Calculated properties

When ZrPd₂O₆ [P3̄1m, trigonal] is calculated with AM05, the orientationally averaged effective hole mass (harmonic average) is 1.388 m₀.
When an ultrathin sheet of indium monosulfide [R3̄m, rhombohedral] (thickness 1 layer) is calculated with r²SCAN+D3(BJ), the orientationally averaged effective hole mass (harmonic average) is 4.154 m₀.